Simulation summary

1. zincblende aluminum phosphide, W-for-Al substitution: hybrid DFT (HSE06) emission linewidth at room temperature for hole capture by the 0 charge state 0.28 eV